compound, symmetry, case, theory, remark, result
CaFeLaO₆Ta, Pc, -, r2SCAN+U, -, rms displacement of Ca along the a axis at 298 K 0.088 angstrom; rms displacement u_rms of Ca along [010] at T = 298 K 0.085 angstrom; Ca c-axis RMS displacement at 298 K 0.094 angstrom; rms displacement of La along the a axis at 298 K 0.079 angstrom; rms displacement u_rms of La along [010] at T = 298 K 0.079 angstrom; La c-axis RMS displacement at 298 K 0.078 angstrom
Cu6SnWSe8, F-43m, -, r²SCAN, -, 1D u_rms(Cu) at 0 K 0.051 angstrom; 1D u_rms(Sn) at 0 K 0.038 angstrom; 1D u_rms(W) at 0 K 0.031 angstrom; 1D u_rms(Se) at 0 K 0.042 angstrom
Mg₂N₃V, Cmc2₁, -, r²SCAN, -, static dielectric constant ε_0 11.9
BaFe2Al9, P6/mmm, -, r²SCAN, -, percent change in lattice parameter a per 1% change in volume 0.32; linear strain along c (%) per 1% increase in volume 0.37
stannite CdCu₂GeSe₄, I-42m, -, r²SCAN, -, thermal expansion coefficient along the a axis at 300 K 9.9 ppm/°C; thermal expansion coefficient along the b axis at 300 K 9.9 ppm/°C; lattice thermal expansion coefficient (1/c)(dc/dT) at 300 K 8.9 ppm/°C
full-Heusler GeMnRh₂, -, -, r²SCAN, -, 1D u_rms(Rh) at 0 K 0.035 angstrom; 1D u_rms(Mn) at 0 K 0.039 angstrom; 1D u_rms(Ge) at 0 K 0.039 angstrom
MgFe2O5, Cmcm, -, PBEsol+U, without LO-TO splitting, top zone-centre optical mode 712 cm⁻¹
InSiP3, Pnma, electrons, HSE06+SOC, -, absolute Seebeck coefficient S(T = 900 K) at doping level N = 1e+18 cm⁻³ -90 uV/K; absolute Seebeck coefficient S(T = 900 K) at doping level N = 1e+19 cm⁻³ -340 uV/K; absolute Seebeck coefficient S(T = 900 K) at doping level N = 1e+20 cm⁻³ -267 uV/K; absolute Seebeck coefficient S(T = 900 K) at doping level N = 1e+21 cm⁻³ -106 uV/K